Q: What does r2SCAN+rVV10 give for Pnma BaCu2Se2(100) covered by Fm-3m VN(100) (remark: this method failed a lab check: work of separation)?
A: The work of separation is 1.26 J/m².